Task: estimate the r2SCAN meta-GGA result for Ba2Re6S11 [R-3c, No. 167].
Answer: avg. Bader charge (Ba) 1.54 e, avg. Bader charge (Re) 0.99 e and avg. Bader charge (S) -0.82 e

Task: estimate the r2SCAN meta-GGA result for V2Ni3Ga [Cmmm, No. 65].
Answer: unscreened free-electron (Drude) plasma energy 3.87 eV, smallest principal value of unscreened ħω_p 2.80 eV, lowest plasmon energy 15.88 eV, total solar absorptance of an opaque surface 42 %, luminous transmittance of a 10 nm thick film 16 % and hyperbolic bandwidth 0.00 eV

Task: estimate the r2SCAN meta-GGA result for KHC3O2 [P2_1/c, No. 14].
Answer: mh at 4° to [100] 14 m₀ and valence-band hole effective mass at an angle of 4° to the reciprocal axis c* 50 m₀

Task: estimate the HSE06 hybrid DFT result for HfZrO [P21/c].
Answer: theoretical energy band gap 0.00 eV

Q: What does r2SCAN+rVV10 give for Ba3Ge2P4 [C2/c, No. 15]?
A: The electron effective mass along [010] is 0.28 m₀, the me* (9° from [100]) is 0.35 m₀ and the electron m* at 9° relative to the a–b plane normal is 2.6 m₀.

Q: What does r2SCAN+U give for Sr2FeO3F [P4/nmm, No. 129]?
A: The Bader volume averaged over Sr sites is 16.5 Å³, the Bader volume averaged over Fe sites is 7.8 Å³, the Bader volume averaged over O sites is 13.7 Å³ and the Bader volume averaged over F sites is 16.3 Å³.

Task: estimate the r2SCAN meta-GGA result for Mn2CrGe [Fm-3m].
Answer: V/N 14.6 Å³ per atom

Task: estimate the r2SCAN meta-GGA result for AcAuAsH [P3m1, No. 156].
Answer: avg. Bader charge (Ac) 1.91 e, avg. Bader charge (Au) -0.61 e, avg. Bader charge (As) -0.84 e and avg. Bader charge (H) -0.46 e

Q: What does r2SCAN shifted to the HSE06 gap give for SrLuIO6 [P-31c, No. 163]?
A: The refractive index n (λ → ∞) is 1.79, the electronic contribution to the dielectric constant is 3.20, the refractive index n (λ = 589 nm) is 1.81, the Δn (long-wavelength limit) is 0.068, the optical birefringence at 589 nm is 0.073 and the reciprocal dispersive power is 45.

Task: estimate the r2SCAN+rVV10 result for CuAsS [R-3m].
Answer: imaginary part of the interband dielectric function at 3 eV 5.6 and imaginary part of the interband dielectric function at 5 eV 9.1

Q: What does r2SCAN meta-GGA give for Na2Sn(PO4)2 [P-3, No. 147]?
A: The EFG Vzz (Na) is -1.84 ×10²¹ V/m², the EFG asymmetry parameter η at the Na site is 0.00, the magnitude of e²qQ/h at the Na site is 4.62 MHz, the highest zero-field quadrupole resonance frequency of the Na nuclei is 2.31 MHz, the EFG Vzz (Sn) is -1.77 ×10²¹ V/m² and the EFG asymmetry parameter η at the Sn site is 0.00.

Task: estimate the r2SCAN meta-GGA result for RbMnZnH6 [P-6m2, No. 187].
Answer: EFG Vzz (Rb) -2.74 ×10²¹ V/m², EFG asymmetry parameter η at the Rb site 0.00, magnitude of e²qQ/h at the Rb site 8.84 MHz, highest zero-field quadrupole resonance frequency of the Rb nuclei 4.42 MHz, EFG Vzz (Mn) -8.43 ×10²¹ V/m² and EFG asymmetry parameter η at the Mn site 0.00

Q: What does r2SCAN meta-GGA give for BaMg2Zn2Sn2 [R-3m, No. 166]?
A: The elastic shear modulus is 23.2 GPa, the Young's modulus E is 58.9 GPa, the Poisson's ratio (μ) is 0.27, the mass density is 5.26 g cm⁻³, the incompressibility K is 42.4 GPa and the A^U is 2.0.

Task: estimate the r2SCAN meta-GGA result for LiYSiO4 [Pnma].
Answer: mh* (∥ b) 1.6 m₀ and hole effective mass along c 12 m₀

Q: What does r2SCAN meta-GGA give for Ni8Ru [I4/mmm, No. 139]?
A: The V/N is 11.0 Å³ per atom.

Task: estimate the r2SCAN+rVV10 result for Ba2ScGaTe5 [Cmc2_1, No. 36].
Answer: avg. Bader charge (Ba) 1.40 e, avg. Bader charge (Sc) 1.71 e, avg. Bader charge (Ga) 0.68 e and avg. Bader charge (Te) -1.04 e

Q: What does r2SCAN+rVV10 give for C5H9CdClN2S3 [P-1, No. 2]?
A: The hole DOS effective mass is 5.8 m₀, the effective density of states in the valence band at 300 K is 3.5e+20 per cm³ and the energy separation ΔE to the next valence band is 0.03 eV.

Task: estimate the r2SCAN meta-GGA result for ZrTi3Sb2P2 [P3m1, No. 156].
Answer: wavelength at the reflectance minimum 530 nm and reflectance at the dip 45 %

Q: What does r2SCAN meta-GGA give for NiAs-type VP?
A: The d ln μ/d ln V of the magnetic moment μ is 3.04 and the incompressibility K is 112 GPa.

Task: estimate the r2SCAN meta-GGA result for Mg3Ag2Ga3 [Cmcm, No. 63].
Answer: occupation n_4d per Ag atom 9.8, normalized first moment of the occupied Ag 4d projected density of states about EF -5.72 eV, occupation n_4s per Ga atom 1.5, normalized first moment of the occupied Ga 4s projected density of states about EF -6.46 eV, occupation n_4p per Ga atom 3.0 and normalized first moment of the occupied Ga 4p projected density of states about EF -2.96 eV

Q: What does r2SCAN meta-GGA give for Ca2IrPtN [P4/mmm]?
A: The Bader volume averaged over Ca sites is 12.6 Å³, the Bader volume averaged over Ir sites is 23.6 Å³, the Bader volume averaged over Pt sites is 32.4 Å³ and the Bader volume averaged over N sites is 11.5 Å³.

Task: estimate the HSE06 hybrid DFT result for Mg3(PO4)2-III.
Answer: theoretical energy band gap 7.06 eV

Task: estimate the r2SCAN meta-GGA result for Fe5Zn [Cmmm].
Answer: μ_Zn -0.10 μ_B

Q: What does r2SCAN meta-GGA give for ScGe [Pnma, No. 62]?
A: The avg. Bader charge (Sc) is 1.47 e and the avg. Bader charge (Ge) is -1.47 e.